Q: What does PBE+D4 give for Sr2CuO2Br2 (#139) (+1.2% (100) biaxial strain)?
A: The density of states within about 0.2 eV of the Fermi level is 0.135 states/eV per atom, the energy relative to the unstrained cell is 1.393 meV/atom and the mean in-plane stress, positive in tension is 0.918 GPa.

Q: What does PBEsol give for Fe2P-type Pd2Ge (-1.5% (0001) biaxial strain)?
A: The density of states within about 0.2 eV of the Fermi level is 0.214 states/eV per atom, the energy relative to the unstrained cell is 1.208 meV/atom and the mean in-plane stress, positive in tension is -1.395 GPa.

Q: What does PBEsol give for InAuO (#67) (at 12 GPa) (remark: doubtful: it relaxed to a cell whose proportions differ from the given one's by over 8%)?
A: The density of states within about 0.2 eV of the Fermi level is 0.124 states/eV per atom.

Q: What does PW91 give for Ni2GeSi (Pmm2)?
A: The density of states within about 0.2 eV of the Fermi level is 0.471 states/eV per atom and the mean Fermi velocity is 5.291 10⁵ m/s.

Task: estimate the WC result for Lu2In3Ga3 (Pmm2) (remark: doubtful).
Answer: density of states within about 0.2 eV of the Fermi level 0.385 states/eV per atom

Q: What does PBE give for TiVO4 (#119) (uniaxially strained by -2.4% along [001]) (remark: doubtful: the average over energy may be far from the value at the Fermi level itself, and can even change the other way)?
A: The density of states within about 0.2 eV of the Fermi level is 0.538 states/eV per atom and the spin polarisation near the Fermi level is 93.40 %.

Task: estimate the PW91 result for TaSnTe4 (#10).
Answer: density of states within about 0.2 eV of the Fermi level 0.427 states/eV per atom

Task: estimate the PBE result for PtNiAl3 (P3m1).
Answer: density of states within about 0.2 eV of the Fermi level 0.215 states/eV per atom

Q: What does PBEsol give for Nb5C2N3 (#166)?
A: The density of states within about 0.2 eV of the Fermi level is 0.444 states/eV per atom.

Task: estimate the PBE result for Cu4In3Sn (#25) (uniaxially strained by -2.4% along [001]).
Answer: density of states within about 0.2 eV of the Fermi level 0.344 states/eV per atom and uniaxial stress, positive in tension -2.233 GPa

Q: What does LAK give for Al3Te2S (#164) (remark: doubtful)?
A: The density of states within about 0.2 eV of the Fermi level is 0.438 states/eV per atom.

Q: What does PW91 give for NbMo (#221)?
A: The density of states within about 0.2 eV of the Fermi level is 0.587 states/eV per atom, the mean Fermi velocity is 8.386 10⁵ m/s and the energy relative to the R-3m structure is -373.1 meV/atom.

Task: estimate the LAK result for SbBN2 (#59).
Answer: density of states within about 0.2 eV of the Fermi level 0.207 states/eV per atom

Q: What does LDA give for tetragonal WSi2 (I4/mmm) (-2.4% biaxial strain in the (001) plane)?
A: The density of states within about 0.2 eV of the Fermi level is 0.094 states/eV per atom, the energy relative to the unstrained cell is 28.26 meV/atom and the mean in-plane stress, positive in tension is -14.43 GPa.

Task: estimate the PBEsol result for Ru2IrNi (P2/m) (at 5 GPa).
Answer: density of states within about 0.2 eV of the Fermi level 1.190 states/eV per atom and mean Fermi velocity 3.951 10⁵ m/s

Q: What does rev-vdW-DF2 give for Pt2Se3Te (P3m1) (-2.4% biaxial strain in the (0001) plane)?
A: The density of states within about 0.2 eV of the Fermi level is 0.546 states/eV per atom, the energy relative to the unstrained cell is 9.907 meV/atom and the mean in-plane stress, positive in tension is -3.119 GPa.